r2SCAN run on ZrNiSi [Pnma], (112) surface, no spin finished: surface energy = 2.21 J/m²
r2SCAN run on LiNiCuSi [F4̄3m], (111) surface, no spin finished: surface energy = 1.21 J/m²
r2SCAN+D4 run on (C₁₆H₁₇ONSe)(C₁₆H₁₇O₂N) [P1], (011) surface finished: surface energy = 0.09 J/m²
r2SCAN run on ScSbO₃ [P3̄1c], (0001) surface finished: surface energy = 0.02 J/m²
r2SCAN run on MgZnSnIrSbO₈ [P2₁], (100) surface finished: surface energy = 0.47 J/m²
r2SCAN run on Cd₃Sn [Pmmn], (110) surface finished: surface energy = 0.28 J/m²
r2SCAN run on HgAs₂O₆ [P3̄1m], (101̄1) surface finished: surface energy = 0.79 J/m²
r2SCAN+rVV10 run on IrPS [P2₁3], (110) surface finished: surface energy = 2.39 J/m²